Computed values

| Formula | Space group | Case | Functional | Remark | Result |
|---|---|---|---|---|---|
| orthorhombic ordered Sn0.5Ge0.5N(010) surface | #46 | thickness t = 3.8 Å | HSE06@PBE | - | calculated direct band gap 1.972 eV |
| orthorhombic ordered Ge0.75Si0.25 | #31 | In_Si defect, 1/8 substitution | PBE+D3(BJ) | doubtful: it includes the strain energy of another functional's geometry | substitutional energy 0.71 eV |
| tetragonal Ba1 P2 Zn2(101) surface | #139 | thickness t = 11.4 Å | revPBE | - | calculated electronic band gap 0.53 eV |
| orthorhombic ordered Cd0.5Hg0.5Cl0.75I1.25 | #25 | neutral I_i defect, 24-atom supercell, referenced to the pure elements | PBE+D3(BJ) | - | E_f 0.95 eV |
| orthorhombic H1 I1 Li2 O1(001) surface | #62 | thickness t = 6.6 Å | SevenNet-l3i5 (machine-learned potential) | - | γ_surf 0.20 J m-2 |
| cubic Ba1 Ge1 O6 Sr1 Zr1 | #216 | neutral Va_Sr defect, supercell of 40 atoms | r²SCAN | - | mean outward relaxation of the nearest neighbours around the defect 0.099 angstrom; maximum atomic displacement in the host lattice 0.101 angstrom |
| YSc3Cu4 | Im-3m | - | PET-MAD-S 1.6 (machine-learned potential) | - | polycrystalline shear modulus in the Voigt-Reuss-Hill approximation 39.63 GPa; aggregate Young's modulus Y (VRH) 102.0 GPa; highest phonon frequency at q = 0 for the cell used in the calculation 218.1 cm^-1; mixing energy relative to YCu and ScCu in the Pm-3m structure 20.09 meV atom⁻¹ |
| monoclinic O3 Pb1 Sn2 | #11 | 2D sheet, 1-layer | rev-vdW-DF2 | - | cleavage energy E_cl 0.41 J m-2 |
| Bi3SbTe6 | Cm | - | PET-OMat-S+D3(BJ) (machine-learned potential) | - | atomic volume 33.4 Å³/atom |
| rhombohedral ordered Hf0.5Zr0.5C | #166 | Mo_Zr defect, +1% equibiaxial strain in (0001) ∥ cubic {111}, replacing 1 in every 8 | r²SCAN | - | substitutional energy 2.30 eV |
| SnSi2Ge3 | Cmc21 | - | PET-OMAD-S (machine-learned potential) | - | atomic volume 23.3 Å³/atom |
| orthorhombic Ga1 In2 N3 | #36 | - | GGA-PBE | - | B_0 135 GPa |
| In2SbBi | R3m | (11-20) surface, 9.5 Å film | GGA-PBE | - | ionization energy 4.35 eV |
| wurtzite zinc(II) sulfide | #186 | neutral Va_S defect, supercell of 36 atoms | r²SCAN | - | mean outward relaxation of the nearest neighbours around the defect -0.256 angstrom; maximum atomic displacement in the host lattice 0.547 angstrom |
| PtInGa | F-43m | (110) surface, 4.4 Å film | WC | - | calculated electronic band gap 0.00 eV |
| NbSbO5 | Cmc21 | - | GGA-PBEsol | - | formation energy -1.94 eV/atom |
| orthorhombic Hf4 Si8 Ta3 Ti1 | #25 | - | r²SCAN | - | calculated electronic band gap 0.00 eV |
| rhombohedral Co1 Fe1 Si4(11-20) surface | #166 | thickness t = 7.6 Å | r²SCAN | doubtful | DOS within ~0.2 eV of E_F 0.571 states/eV per atom |
| orthorhombic Fe1 Mo2(001) surface | #69 | thickness t = 6.4 Å | PW91 | doubtful: it includes the strain energy of another functional's geometry | γ_surf 3.01 J m-2 |
| monoclinic Mg2 O3 Zn1 | #12 | neutral Va_O defect (site 1 of 2), supercell of 36 atoms | GGA-PBE | - | mean outward relaxation of the nearest neighbours around the defect -0.047 angstrom; maximum atomic displacement in the host lattice 0.423 angstrom |
| tetragonal Co2 Ge2 Y1 | #139 | neutral Co_Ge defect, 25-atom supercell, referenced to the pure elements | PET-OMat-S (machine-learned potential) | - | E_f 1.65 eV |
| Ag2Al5 | R-3m | Cd substituting for Al (site 1 of 3), 5% Cd | GGA-PBEsol | doubtful | DOS within ~0.4 eV of E_F 0.329 states/eV per atom |
| 4H-carborundum(10-10) surface | - | H-capped slab of thickness 8.0 Å | PBE+D3(BJ) | - | ionization energy 5.03 eV |
| Pd1 Pt1 | - | (100) surface slab, approximately 9 Å thick, {111} in cubic notation, with nickel replacing the outermost palladium | GGA-PBE | - | electron work function 5.36 eV |